| Compound | Symmetry | Case | Theory | Remark | Result |
|---|---|---|---|---|---|
| Sr3As2 | #71 | - | TM | doubtful: the gap is so narrow that the bands may be crossed or inverted | calculated minimum vertical band gap 0.180 eV |
| Ba2Pt6GaAs (11-20) | #166 | 10.0 Å thick film | r2SCAN | - | DOS within ~0.2 eV of EF 0.455 states/eV per atom |
| Mn4Co3Ni (100) | #139 | 10.0 Å thick film | r2SCAN | - | workfunction 4.36 eV |
| Hf4GeSi | P4/mcc | Ti substituting for Hf, 1 in 16 | r²SCAN+SOC | - | DOS within ~0.4 eV of EF 0.417 states/eV per atom |